{"formula": "InGaZnO₄ (amorphous, low density, 5.24 g/cm³)", "case": "Ga atom (bonded to 4 O; 3.11 Å from the defect) at an O vacancy (charge 0; the missing O was bonded to 1 In and 2 Zn; nearest metals In at 1.7 Å, Zn at 1.7 Å, Zn at 2.9 Å, Ga at 3.1 Å and Ga at 3.3 Å)", "xc": "r2SCAN meta-GGA", "remark": "such values missed their lab check; a learned potential made the glass", "nuclear quadrupole coupling constant C_Q of ⁷¹Ga [MHz]": -12.1, "η (EFG)": 0.61}